First-principles data

[r2SCAN] orthorhombic Ba₂Ag₄O₃ in No. 71: total magnetic moment per atom = 0.0 μB/atom
[r2SCAN] monoclinic Fe₂Co₂B in No. 6 (remark: the magnetic order is undecided): total magnetic moment per atom = 1.6 μB/atom
[r²SCAN+rVV10] monoclinic HfSn₃O₅ in No. 14: total magnetic moment per atom = 0.0 μB/atom
[LDA] rhombohedral Nb₄C₃N in No. 166: total magnetic moment per atom = 0.0 μB/atom
[r2SCAN] tausonite (strontium titanate): total magnetic moment per atom = 0.0 μB/atom
[PBEsol] orthorhombic Na₂CrN₂ in No. 72 (remark: the magnetic order is undecided): total magnetic moment per atom = 0.1 μB/atom
[r2SCAN] Cs3Sb3O8 in P-3m1: total magnetic moment per atom = 0.0 μB/atom
[r2SCAN] orthorhombic Cu₃GeO₅ in No. 51: total magnetic moment per atom = 0.0 μB/atom
[r2SCAN] monoclinic AuIrO₄ in No. 14: total magnetic moment per atom = 0.0 μB/atom
[r2SCAN] cubic VRe₂Mn in No. 225: total magnetic moment per atom = 0.6 μB/atom
[r2SCAN] TiSi2 in I4/mmm: total magnetic moment per atom = 0.0 μB/atom
[r2SCAN] trigonal Li₂ReCl₆ in No. 162: total magnetic moment per atom = 0.0 μB/atom
[r²SCAN+rVV10] rhombohedral Mn₂VS₃ in No. 166: total magnetic moment per atom = 0.0 μB/atom
[r²SCAN+D4] hexagonal Y₂PtBiSb in No. 187: total magnetic moment per atom = 0.0 μB/atom
[r2SCAN] tetragonal Ti₄MnIn₂Al in No. 123: total magnetic moment per atom = 0.0 μB/atom
[r²SCAN+rVV10] TiO(NO3)2 in C2: total magnetic moment per atom = 0.0 μB/atom